First-principles data

## amorphous 3:2:1 indium-gallium-zinc oxide, In atom (bonded to 6 O; to 5 O without the defect; 2.92 Å from the defect) at an O vacancy holding two H (charge +2; as one H on metal and a hydroxyl; the missing O was bonded to 2 In, 1 Ga and 1 Zn; nearest metals Zn at 1.8 Å, Ga at 1.9 Å, In at 2.8 Å, In at 2.8 Å and In at 3.2 Å)
r²SCAN results
remark: not checked against measurements; a learned potential made the glass; without the cell's charged background, about 0.2 eV higher per unit of positive charge; with the core hole its sign may differ
initial-state In 1s binding-energy shift (relative to its element's mean in the defect-free film): 0.32 eV
initial-state In 1s binding-energy shift (relative to the same atom without the defect): 0.31 eV

## In-Zn-O in the amorphous phase (In:Zn at. ratio 5:1), In atom (bonded to 5 O; to 6 O without the defect; 2.47 Å from the defect) at an O vacancy holding one H (charge +1; as H on metal; the missing O was bonded to 2 In and 1 Zn; nearest metals Zn at 1.9 Å, In at 2.2 Å, In at 2.5 Å, Zn at 3.2 Å and In at 3.2 Å)
r²SCAN results
remark: not checked against measurements; a learned potential made the glass; without the cell's charged background, about 0.2 eV higher per unit of positive charge; with the core hole its sign may differ
initial-state In 1s binding-energy shift (relative to its element's mean in the defect-free film): 0.43 eV
initial-state In 1s binding-energy shift (relative to the same atom without the defect): 0.46 eV